Within r2SCAN, from the optical spectrum, NaCaTa2O6 in Pmn21, #31 is found to have a Drude plasma energy ħω_p of 3.63 eV.
Within r2SCAN, from the optical spectrum, Ta2Zn3Al14Si in R-3m, #166 is found to have a Drude plasma energy ħω_p of 4.47 eV.
Within r2SCAN, from the optical spectrum, Mg4Hf3Zr9C3N13 in R3m, #160 is found to have a Drude plasma energy ħω_p of 4.82 eV.
Within r2SCAN, from the optical spectrum, Cs2RbO in P-3m1, #164 is found to have a Drude plasma energy ħω_p of 2.05 eV.
Ti3O4F in Immm, #71 was studied in r2SCAN, from the optical spectrum, where its Drude plasma energy ħω_p equals 3.79 eV.
CuGa2 in Fm-3m, #225 was studied in r2SCAN, from the optical spectrum, where its Drude plasma energy ħω_p equals 9.13 eV.
Li4NbO4 in I4/m, #87 was studied in r2SCAN, from the optical spectrum, where its Drude plasma energy ħω_p equals 3.18 eV.
Within r2SCAN, from the optical spectrum, RaN4 in Pnma, #62 is found to have a Drude plasma energy ħω_p of 2.11 eV.
Within r2SCAN, from the optical spectrum, CaAg4Au in F-43m, #216 is found to have a Drude plasma energy ħω_p of 5.47 eV.
CaY3CO3 in Pm-3m, #221 was studied in r2SCAN, from the optical spectrum, where its Drude plasma energy ħω_p equals 4.02 eV.
Within r2SCAN, from the optical spectrum, LaAl3Si4 in P-4m2 is found to have a Drude plasma energy ħω_p of 4.16 eV.
9M-BaIrO3 was studied in r2SCAN, from the optical spectrum, where its Drude plasma energy ħω_p equals 0.47 eV.
ordered NiAlGe0.5Si0.5 in Pnma, #62 was studied in r2SCAN, from the optical spectrum, where its Drude plasma energy ħω_p equals 5.91 eV.
Ge2Se3 in R-3m was studied in r2SCAN, from the optical spectrum, where its Drude plasma energy ħω_p equals 4.11 eV.
V2C in P42/mnm, #136 was studied in r2SCAN, from the optical spectrum, where its Drude plasma energy ħω_p equals 4.10 eV.
Within r2SCAN, from the optical spectrum, BiPd3Te2 in P63/mmc, #194 (wavelength: 1000, thickness: 10) is found to have a Drude plasma energy ħω_p of 5.11 eV.
Within r2SCAN, from the optical spectrum, SrLaC4 in I41/amd, #141 is found to have a Drude plasma energy ħω_p of 3.45 eV.
Ca4Sc2O5 in P-3m1, #164 was studied in r2SCAN, from the optical spectrum, where its Drude plasma energy ħω_p equals 3.08 eV.
Within r2SCAN, from the optical spectrum, Cu9Al3Ge in P-43m, #215 is found to have a Drude plasma energy ħω_p of 3.65 eV.
Ba4Ga2Bi3P3 in Ama2, #40 (wavelength: 555, thickness: 200) was studied in r2SCAN, from the optical spectrum, where its Drude plasma energy ħω_p equals 3.18 eV.
Li3MgHf8Zr4N16 in C2/m, #12 was studied in r2SCAN, from the optical spectrum, where its Drude plasma energy ħω_p equals 5.42 eV.
Within PBEsol, from the optical spectrum, Ca2Th4P5 in P-3m1, #164 (wavelength: 555, thickness: 200) is found to have a Drude plasma energy ħω_p of 3.05 eV.
Ag2AlO2 in P-3m1, #164 was studied in r2SCAN, from the optical spectrum, where its Drude plasma energy ħω_p equals 3.37 eV.
NbWS4 in P-6m2, #187 was studied in r2SCAN, from the optical spectrum, where its Drude plasma energy ħω_p equals 2.25 eV.